Simulation summary

Compound	Symmetry	System	Method	Remark	Result
monoclinic CuZnGaSe3	Cm, #8	F(Se) defect, at (0.5, 0, 0.76) on Wyckoff site 2a, growth optimized to form this defect	r2SCAN with HSE06 band edges	-	formation energy with Fermi level in mid gap 1.53 eV
zinc-blende ZnSe	-	Hf(Zn) defect, in the growth environment that most promotes this defect	r2SCAN with HSE06 band edges	further charges may be stable	formation energy with Fermi level at valence band top (charge +2) -1.10 eV; formation energy with Fermi level at valence band top (charge +1) 0.50 eV